First-principles data

When gallium(III) arsenide (P4_2/mnm) is calculated with r2SCAN+rVV10, the average Bader volume of Ga is 17.1 Å3 and the average Bader volume of As is 30.4 Å3.